Computed values

crystal; space group; system; theory; remark; result
ordered Sn₀.₂₅Ge₀.₇₅; R3̄; (112̄0) slab, thickness t = 10.3 Å; HISS; -; D(E) averaged from about 0.2 eV below to about 0.2 eV above EF 0.223 states/eV per atom
Mg2YAu; Cmcm; (001) surface, 12.0 Å film; PBEsol; -; D(E) averaged from about 0.2 eV below to about 0.2 eV above EF 0.693 states/eV per atom
UB₂C; Pmma; (001) slab, thickness t = 4.1 Å; r2SCAN+D4; -; D(E) averaged from about 0.2 eV below to about 0.2 eV above EF 1.062 states/eV per atom
Rh-Pt-Pd compound RhPt₈Pd₂; C2/m; (001) slab, thickness t = 17.8 Å; PBEsol; -; D(E) averaged from about 0.2 eV below to about 0.2 eV above EF 1.803 states/eV per atom
Lu-Ag compound LuAg₄; I4/m; (100) slab, thickness t = 9.9 Å; PBEsol; -; D(E) averaged from about 0.2 eV below to about 0.2 eV above EF 0.473 states/eV per atom
hafnium tantalum germanide (HfTaGe); P4/nmm; -; MGGAC; -; D(E) averaged from about 0.2 eV below to about 0.2 eV above EF 0.359 states/eV per atom
Y-Ir-Ga compound YIrGa; Pnma; (001) slab, thickness t = 3.8 Å; SCAN+rVV10; doubtful; D(E) averaged from about 0.2 eV below to about 0.2 eV above EF 0.512 states/eV per atom
Ho-Au compound HoAu₂; I4/mmm; -; r²SCAN; doubtful; "D(E) averaged from about 0.2 eV below to about 0.2 eV above EF 2.034 states/eV per atom; Fermi velocity averaged over the Fermi surface 1.480 10⁵ m/s; spin polarization near EF -83.93 %"
Mg-Au-Ag compound Mg₂AuAg; Fm3̄m; (110) slab, thickness t = 13.9 Å; WC; -; D(E) averaged from about 0.2 eV below to about 0.2 eV above EF 0.327 states/eV per atom
Mg-Ti-Au compound Mg₂TiAu₃; P4/mmm; -; optB86b-vdW+SOC; -; "D(E) averaged from about 0.2 eV below to about 0.2 eV above EF 0.549 states/eV per atom; largest on-site spin moment 0.674 μ_B; magnitude of the largest atomic orbital magnetic moment 0.012 μ_B"
Co₂AsTe₂; P6₃/mmc; ultrathin sheet, layer count 4; HSE06+D3(BJ); -; D(E) averaged from about 0.2 eV below to about 0.2 eV above EF 0.195 states/eV per atom
CaPd2Sb; Pnma; (100) surface, 11.3 Å film; PBEsol; -; D(E) averaged from about 0.2 eV below to about 0.2 eV above EF 0.562 states/eV per atom
Ca-Ru-Sn compound CaRuSn; -; (100) slab, ~9 Å thick, indexed on the ordered crystal's axes; LDA; -; D(E) averaged from about 0.2 eV below to about 0.2 eV above EF 0.703 states/eV per atom
molybdenum diarsenide; C2/m; (110) slab, thickness t = 9.1 Å; r²SCAN; -; D(E) averaged from about 0.2 eV below to about 0.2 eV above EF 0.578 states/eV per atom
lanthanum indium oxide (La₄In₂O); I4/mmm; (100) slab, thickness t = 4.9 Å; HSE06; -; D(E) averaged from about 0.2 eV below to about 0.2 eV above EF 0.693 states/eV per atom
L12 VCo₃; -; -; vdW-DF2; -; "D(E) averaged from about 0.2 eV below to about 0.2 eV above EF 0.801 states/eV per atom; Fermi velocity averaged over the Fermi surface 2.897 10⁵ m/s"
La-Zn-Al compound LaZnAl; Pnma; (010) slab, thickness t = 9.3 Å; PBEsol; -; D(E) averaged from about 0.2 eV below to about 0.2 eV above EF 0.630 states/eV per atom
Co; P6/mmm; (0001) surface, 4.0 Å film; r²SCAN; -; "D(E) averaged from about 0.2 eV below to about 0.2 eV above EF 1.400 states/eV per atom; spin polarization near EF -76.87 %; largest on-site spin moment 2.060 μ_B; orbital magnetic moment of the most magnetic element 0.084 μ_B"
V-W-Mo compound V₃W₂Mo₃; Immm; -; PBEsol; -; D(E) averaged from about 0.2 eV below to about 0.2 eV above EF 0.536 states/eV per atom
europium aluminum germanide (EuAl₂Ge₂); P3̄m1; (112̄0) slab, thickness t = 8.4 Å; r²SCAN; -; "D(E) averaged from about 0.2 eV below to about 0.2 eV above EF 0.180 states/eV per atom; spin polarization near EF 87.32 %; largest on-site spin moment 6.933 μ_B"
platinum telluride (PtTe); P4₂/mmc; (101) slab, thickness t = 3.4 Å; r²SCAN; doubtful; D(E) averaged from about 0.2 eV below to about 0.2 eV above EF 0.694 states/eV per atom
barium copper phosphide (Ba₂Cu₆P₃); P6̄2m; (101̄0) slab, thickness t = 13.3 Å; HSE06; -; D(E) averaged from about 0.2 eV below to about 0.2 eV above EF 0.125 states/eV per atom
Ti-Ta-Mo compound TiTa₂Mo; Immm; (010) slab, thickness t = 9.2 Å; LDA (VWN); -; D(E) averaged from about 0.2 eV below to about 0.2 eV above EF 1.108 states/eV per atom
LaRhSn2; Cmcm; (001) surface, 9.2 Å film; LDA; -; D(E) averaged from about 0.2 eV below to about 0.2 eV above EF 0.745 states/eV per atom
Sr-Al-Sn compound Sr₃Al₂Sn₂; Immm; (100) slab, thickness t = 11.1 Å; HSE12s; -; D(E) averaged from about 0.2 eV below to about 0.2 eV above EF 0.638 states/eV per atom
Ag-Cu-Al compound Ag₄Cu₃Al; R3m; (112̄0) slab, thickness t = 7.0 Å; r²SCAN; -; D(E) averaged from about 0.2 eV below to about 0.2 eV above EF 0.263 states/eV per atom
cerium scandium silicide (CeScSi); I4/mmm; (001) slab, thickness t = 7.8 Å; r²SCAN; -; "D(E) averaged from about 0.2 eV below to about 0.2 eV above EF 1.997 states/eV per atom; spin polarization near EF 89.56 %; largest on-site spin moment 1.231 μ_B"
Zr-Al compound Zr₃Al₂; P4₂/mnm; (100) slab, thickness t = 3.8 Å; LDA; -; D(E) averaged from about 0.2 eV below to about 0.2 eV above EF 1.551 states/eV per atom
Au-Zn-Al compound Au₈ZnAl₂; P1̄; (001) slab, thickness t = 6.6 Å; HSE06; -; D(E) averaged from about 0.2 eV below to about 0.2 eV above EF 0.244 states/eV per atom
hafnium ruthenium platinum silicide (HfRuPtSi₂); I4̄m2; (100) slab, thickness t = 5.9 Å; PBEsol; -; D(E) averaged from about 0.2 eV below to about 0.2 eV above EF 0.727 states/eV per atom
AuInSb; F-43m; (110) surface, 7.1 Å film; HSE06; doubtful; D(E) averaged from about 0.2 eV below to about 0.2 eV above EF 0.380 states/eV per atom
Ni-Cu compound Ni₃Cu; P4/mmm; -; HSE06; -; "D(E) averaged from about 0.2 eV below to about 0.2 eV above EF 0.424 states/eV per atom; spin polarization near EF -49.40 %; largest on-site spin moment 0.990 μ_B"